{"compound": "Pd2 Se3 Tl1", "space_group": "P-3m1", "system": "Tl-site Cd (Cd(Tl)), 1 in every 6 substituted", "method": "PBEsol", "substitution energy [eV]": 0.0}
{"compound": "TiAl2", "space_group": "I41/amd", "system": "Au substituting for Al (next to 8 Al and 4 Ti), 1 in 16", "method": "rev-vdW-DF2", "remark": "doubtful: it includes the strain energy of another functional's geometry", "substitution energy [eV]": -0.4}
{"compound": "Ti", "space_group": "P6/mmm", "system": "Cr substituting for Ti (11-fold site), 1 in 36", "method": "r²SCAN+rVV10", "substitution energy [eV]": 1.2}
{"compound": "Mg2 Se2 Te3 Zn3", "space_group": "Cm", "system": "Zn-site Cu (Cu(Zn)) (site 1 of 3), 1 in every 9 substituted", "method": "r²SCAN+D3(BJ)-ATM", "substitution energy [eV]": 1.3}
{"compound": "CrN", "space_group": "I4/m", "system": "Co substituting for Cr, 1 in 12", "method": "SevenNet-l3i5 (machine-learned potential)", "remark": "doubtful: it relaxed to a cell whose proportions differ from the given one's by over 8%", "substitution energy [eV]": 1.0}
{"compound": "L12 Ni3Ge", "space_group": "Pm-3m", "system": "Ge-site Ru (Ru(Ge)), 1 in every 8 substituted", "method": "r2SCAN", "substitution energy [eV]": 2.1}
{"compound": "Mg3 Pb5 S8", "space_group": "Amm2", "system": "Mg-site Bi (Bi(Mg)) (site 1 of 2), 1 in every 6 substituted", "method": "LDA", "remark": "doubtful: it includes the strain energy of another functional's geometry", "substitution energy [eV]": 2.7}
{"compound": "K3 Nb2 O9 Zr1", "space_group": "P-3m1", "system": "Nb-site Ta (Ta(Nb)), 1 in every 6 substituted", "method": "BEEF-vdW", "remark": "doubtful: it includes the strain energy of another functional's geometry", "substitution energy [eV]": -0.7}
{"compound": "Al1 Cr3 Nb2", "space_group": "R-3m", "system": "Al-site In (In(Al)), 1 in every 4 substituted", "method": "PET-OMat-S (machine-learned potential)", "substitution energy [eV]": 1.8}
{"compound": "Mg3Ir2CuIn3", "space_group": "P-62m", "system": "Li substituting for Mg, 1 in 9", "method": "PET-OMat-S (machine-learned potential)", "substitution energy [eV]": 0.3}
{"compound": "Ag6 Al4 Y1", "space_group": "P-6m2", "system": "Ag-site Cd (Cd(Ag)) (11-fold site), 1 in every 18 substituted", "method": "HSE06", "substitution energy [eV]": 0.2}
{"compound": "Ga2 P1 Sb1", "space_group": "I-42d", "system": "P-site As (As(P)), 1 in every 10 substituted", "method": "r²SCAN+SOC", "remark": "doubtful: it includes the strain energy of another functional's geometry", "substitution energy [eV]": 0.1}
{"compound": "Be1 Hg3 Te4", "space_group": "Amm2", "system": "Hg-site Ag (Ag(Hg)) (site 2 of 2), 1 in every 12 substituted", "method": "r2SCAN", "substitution energy [eV]": 0.4}
{"compound": "Mo5 Ta3", "space_group": "I4mm", "system": "Ta-site Ti (Ti(Ta)) (next to 8 Mo and 6 Ta), 1 in every 12 substituted", "method": "PBEsol", "substitution energy [eV]": 0.1}
{"compound": "Al6 Cu2 Ru1 W1", "space_group": "C2", "system": "Cu-site Ni (Ni(Cu)) (14-fold site), 1 in every 6 substituted", "method": "HSE06", "substitution energy [eV]": -0.9}
{"compound": "La1 P1 Pd5", "space_group": "P4/mmm", "system": "La-site Ba (Ba(La)), 1 in every 4 substituted", "method": "PBEsol", "substitution energy [eV]": 1.9}